| crystal | theory | remark | result |
|---|---|---|---|
| Sn diffusion along the fcc Rh Σ3[1-10](111) STGB | r2SCAN | this method missed its lab check | Q along [1-10] (formation + migration) 3.09 eV; Q along [11-2] (formation + migration) 3.09 eV; activation energy difference relative to bulk diffusion, along the easiest direction -0.33 eV; lowest grain-boundary diffusion activation energy relative to bulk, including the segregation energy -0.37 eV |
| Cu lattice diffusion in face-centred cubic Ir | RPBE | the same calculation in r2SCAN missed its lab check | activation energy for diffusion (including any defect formation energy) 3.81 eV |